Computed values

PbCd (space group P4/mmm) by WC (remark: doubtful: it includes the strain energy of another functional's geometry) => mixing energy relative to Pb and Cd in the Fm$\bar{3}$m structure 63.68 meV per atom
CdPb3 (space group Pm-3m) by DFT (LDA) (remark: doubtful: it includes the strain energy of another functional's geometry) => mixing energy relative to Pb and Cd in the Fm$\bar{3}$m structure 50.49 meV per atom